AlF$_3$ in its bulk form in R-3c, etch reaction AlF3(s) + 2 Hacnac(g) → AlF(acnac)2(g) + 2 HF(g) (acnac = 4-iminopent-2-en-2-olate); r2SCAN+rVV10; overall ΔE per removed atom: 2.53 eV
bulk NiO in Fm-3m, etch reaction NiO(s) + 2 HCl(g) + PMe3(g) → NiCl2(PMe3)(g) + H2O(g); RPBE//r2SCAN+rVV10 (remark: only r2SCAN+rVV10 has a lab check's verdict; a structure isn't fully relaxed; another spin state is close in energy); overall ΔE per removed atom: -1.75 eV
(110)-oriented NiF$_2$ surface, reaction Ni* + 2 F* + SiI4(g) → Ni vacancy + NiFI(g) + SiFI3(g) at a top Ni atom (originally bonded to 5 F), 1.20 nm² cell; rev-vdW-DF2//r2SCAN+rVV10 (remark: r2SCAN+rVV10 missed its lab check on which materials etch); overall ΔE per removed atom: 2.77 eV
β-ZrF4(-111), reaction Zr* + 4 F* + 3 CH3OH(g) → Zr vacancy + ZrF(OCH3)3(g) + 3 HF(g) at a top Zr atom (originally bonded to 6 F), 1.80 nm² cell; RPBE//r2SCAN+rVV10 (remark: r2SCAN+rVV10 missed its lab check on which materials etch); overall ΔE per removed atom: 2.02 eV
β-ZrF$_4$ (-111) surface, reaction Zr* + 4 F* + 4 HI(g) → Zr vacancy + ZrI4(g) + 4 HF(g) at a top Zr atom (originally bonded to 6 F), 1.80 nm² cell; RPBE//r2SCAN+rVV10 (remark: r2SCAN+rVV10 missed its lab check on which materials etch); overall ΔE per removed atom: 1.92 eV
β-PbF$_2$ (111) surface, reaction Pb* + 2 F* + HBr(g) → Pb vacancy + PbFBr(g) + HF(g) at a top Pb atom (originally bonded to 7 F), 1.35 nm² cell; r2SCAN+rVV10 (remark: this method missed its lab check on which materials etch; may include a rearrangement of the surface; the vacancy's form may be peculiar to r2SCAN+rVV10); overall ΔE per removed atom: 2.26 eV
ZnCl$_2$(100) (δ polymorph), reaction Zn* + 2 Cl* + 2 SMe2(g) → Zn vacancy + ZnCl2(SMe2)2(g) at a top Zn atom (originally bonded to 4 Cl), 1.82 nm² cell; RPBE//r2SCAN+rVV10 (remark: not checked against measurements); overall ΔE per removed atom: 0.37 eV
Al$_2$O$_3$ in its bulk form in R-3c, etch reaction 1/2 Al2O3(s) + 3 HCl(g) + PEt3(g) → AlCl3(PEt3)(g) + 1.5 H2O(g); ωB97M-V//r2SCAN+rVV10 (remark: only r2SCAN+rVV10 has a lab check's verdict); overall ΔE per removed atom: -0.09 eV
bulk Fe in Im-3m, etch reaction Fe(s) + Hhfac(g) → Fe(hfac)(g) + 0.5 H2(g); rev-vdW-DF2//r2SCAN+rVV10 (remark: only r2SCAN+rVV10 has a lab check's verdict; another spin state is close in energy); overall ΔE per removed atom: 2.86 eV
bulk LaCl3 in P63/m, etch reaction LaCl3(s) + 2 H(Me2amd)(g) → LaCl(Me2amd)2(g) + 2 HCl(g) (Me2amd = N,N'-dimethylacetamidinate); rev-vdW-DF2//r2SCAN+rVV10 (remark: only r2SCAN+rVV10 has a lab check's verdict); overall ΔE per removed atom: 3.86 eV
MnCl$_2$ in its bulk form in R-3m, etch reaction MnCl2(s) + HNMe2(g) → MnCl(NMe2)(g) + HCl(g); r2SCAN+rVV10; overall ΔE per removed atom: 3.60 eV
LaF3(0001), reaction La* + 3 F* + 2 PEt3(g) → La vacancy + LaF3(PEt3)2(g) at a top La atom (originally bonded to 9 F), 1.33 nm² cell; ωB97M-V//r2SCAN+rVV10 (remark: not checked against measurements); overall ΔE per removed atom: 4.75 eV
Cu$_2$O in its bulk form in Pn-3m, etch reaction 1/2 Cu2O(s) + HCl(g) + 2 CO(g) → CuCl(CO)2(g) + 0.5 H2O(g); rev-vdW-DF2//r2SCAN+rVV10 (remark: only r2SCAN+rVV10 has a lab check's verdict); overall ΔE per removed atom: -0.96 eV
CuCl(110), reaction Cu* + Cl* + SMe2(g) → Cu vacancy + CuCl(SMe2)(g) at a top Cu atom (originally bonded to 3 Cl), 1.60 nm² cell; RPBE//r2SCAN+rVV10 (remark: not checked against measurements; the whole slab distorted, so it may not be the real surface); overall ΔE per removed atom: -0.06 eV
fluorine-terminated m-HfO$_2$(-111) with a F surface density of 18.3 nm⁻², reaction Hf* + 4 F* + 2 CO(g) → Hf vacancy + HfF4(CO)2(g) at a top Hf atom (originally bonded to 6 F; already out on the surface, 6.3 Å from its lattice site), in a rebuilt form of the surface, 1.31 nm² cell; r2SCAN+rVV10 (remark: not checked against measurements; the surface has many rebuilt forms, and lower ones may exist; the surface is metastable, as it has a lower form); overall ΔE per removed atom: 1.94 eV
HfF$_4$ in its bulk form in C2/c, etch reaction HfF4(s) + Hdmae(g) → HfF3(dmae)(g) + HF(g) (dmae = 2-dimethylaminoethoxide); HSE06-D3(BJ)//r2SCAN+rVV10 (remark: only r2SCAN+rVV10 has a lab check's verdict); overall ΔE per removed atom: 2.09 eV
CdF$_2$ in its bulk form in Fm-3m, etch reaction CdF2(s) + CH3OH(g) → CdF(OCH3)(g) + HF(g); HSE06-D3(BJ)//r2SCAN+rVV10 (remark: only r2SCAN+rVV10 has a lab check's verdict); overall ΔE per removed atom: 3.34 eV
(01-12)-oriented InF$_3$ surface, reaction In* + 3 F* + Hacnac(g) → In vacancy + InF2(acnac)(g) + HF(g) (acnac = 4-iminopent-2-en-2-olate) at a top In atom (originally bonded to 6 F), 1.17 nm² cell; r2SCAN+rVV10 (remark: this method missed its lab check on which materials etch); overall ΔE per removed atom: 4.11 eV
(100)-oriented LiF surface, reaction Li* + F* + en(g) → Li vacancy + LiF(en)(g) (en = ethylenediamine) at a top Li atom (originally bonded to 5 F), 1.18 nm² cell; HSE06-D3(BJ)//r2SCAN+rVV10 (remark: not checked against measurements); overall ΔE per removed atom: 2.84 eV
SnF$_4$ in its bulk form in I4/mmm, etch reaction SnF4(s) + 3 Hdmae(g) → SnF(dmae)3(g) + 3 HF(g) (dmae = 2-dimethylaminoethoxide); HSE06-D3(BJ)//r2SCAN+rVV10 (remark: only r2SCAN+rVV10 has a lab check's verdict); overall ΔE per removed atom: 1.09 eV
MgF$_2$ in its bulk form in P42/mnm, etch reaction MgF2(s) + iPrOH(g) → MgF(OiPr)(g) + HF(g); HSE06-D3(BJ)//r2SCAN+rVV10 (remark: only r2SCAN+rVV10 has a lab check's verdict); overall ΔE per removed atom: 4.85 eV
fivefold-coordinated site on ScF$_3$(100), reaction Sc* + 3 F* + 2 Htfac(g) → Sc vacancy + ScF(tfac)2(g) + 2 HF(g) (tfac = trifluoroacetylacetonate) at a top Sc atom (originally bonded to 5 F), 1.62 nm² cell; RPBE//r2SCAN+rVV10 (remark: r2SCAN+rVV10 missed its lab check on which materials etch; includes a rearrangement of the surface; the vacancy's form may be peculiar to r2SCAN+rVV10); overall ΔE per removed atom: 3.99 eV
adatom on Ni(111), reaction Ni* + 2 HCl(g) + 2 N2H4(g) → NiCl2(N2H4)2(g) + H2(g) at the added Ni atom (originally bonded to 3 Ni), 1.30 nm² cell; r2SCAN+rVV10 (remark: not checked against measurements; another spin state is close in energy); overall ΔE per removed atom: -3.12 eV
CuBr(110), reaction Cu* + Br* + 2 PMe3(g) → Cu vacancy + CuBr(PMe3)2(g) at a top Cu atom (originally bonded to 3 Br), 1.78 nm² cell; r2SCAN+rVV10 (remark: not checked against measurements; the whole slab distorted, so it may not be the real surface); overall ΔE per removed atom: -0.71 eV
SrF$_2$ in its bulk form in Fm-3m, etch reaction SrF2(s) + 2 HBr(g) → SrBr2(g) + 2 HF(g); rev-vdW-DF2//r2SCAN+rVV10 (remark: only r2SCAN+rVV10 has a lab check's verdict); overall ΔE per removed atom: 3.64 eV
ZnF2(101), reaction Zn* + 2 F* + 2 Hhfac(g) → Zn vacancy + Zn(hfac)2(g) + 2 HF(g) at a top Zn atom (originally bonded to 5 F), 1.32 nm² cell; RPBE//r2SCAN+rVV10 (remark: r2SCAN+rVV10 missed its lab check on which materials etch; a structure isn't fully relaxed); overall ΔE per removed atom: 1.34 eV
unpassivated CoO(100) surface, reaction Co* + 2 HCl(g) + pyridine(g) → Co vacancy holding 2 H + CoCl2(py)(g) (py = pyridine) at a top Co atom (originally bonded to 5 O), 1.42 nm² cell; HSE06-D3(BJ)//r2SCAN+rVV10 (remark: not checked against measurements; a structure isn't fully relaxed); overall ΔE per removed atom: -1.10 eV
CaF2(111), reaction Ca* + 2 F* + 2 Zn(C2H5)2(g) → Ca vacancy + Ca(C2H5)2(g) + 2 ZnF(C2H5)(g) at a top Ca atom (originally bonded to 7 F), 1.52 nm² cell; r2SCAN+rVV10 (remark: this method missed its lab check on which materials etch); overall ΔE per removed atom: 9.71 eV
α-phase PdCl$_2$(110), reaction Pd* + 2 Cl* + H2(g) → Pd vacancy + PdHCl(g) + HCl(g) at a top Pd atom (originally bonded to 4 Cl), 1.55 nm² cell; HSE06-D3(BJ)//r2SCAN+rVV10 (remark: r2SCAN+rVV10 missed its lab check on which materials etch); overall ΔE per removed atom: 5.52 eV
fluorinated Y$_2$O$_3$(111) surface of the bixbyite phase at a F coverage of 3.1 nm⁻², reaction Y* + 3 F* + 2 CH3OH(g) → Y vacancy + YF(OCH3)2(g) + 2 HF(g) at a top Y atom (originally bonded to 3 O and 3 F), 1.94 nm² cell; RPBE//r2SCAN+rVV10 (remark: r2SCAN+rVV10 missed its lab check on which materials etch); overall ΔE per removed atom: 7.31 eV
NiCl$_2$(10-14) slab with one more NiCl$_2$ unit, reaction Ni* + 2 Cl* + C2H6(g) → NiCl(C2H5)(g) + HCl(g) at the added Ni atom (originally bonded to 4 Cl), 1.44 nm² cell; r2SCAN+rVV10 (remark: this method missed its lab check on which materials etch; another spin state is close in energy); overall ΔE per removed atom: 3.09 eV
CrF$_3$ in its bulk form in R-3c, etch reaction CrF3(s) + Hacac(g) → CrF2(acac)(g) + HF(g); r2SCAN+rVV10; overall ΔE per removed atom: 2.96 eV